First-principles data

TASK gives Ta replacing Al in MgAl2O4 (magnesium aluminium oxide) (No. 63) (substitution level 1/12) a calculated largest gap near EF of 3.760 eV and a calculated electronic gap between occupied and empty levels of 0.990 eV.